First-principles data

Ta5W (Cmmm), (010) surface, 13.8 Å film; GGA-PBEsol; surface energy γ: 2.67 J m⁻²
Co3NiSiGe (Pmn21), (100) surface, 5.5 Å film; SOGGA; theoretical VBM–CBM gap: 0.00 eV